formula; space group; method; bulk modulus K [GPa]
magnesium selenate (MgSeO₄); Cmcm; DFT-r2SCAN; 68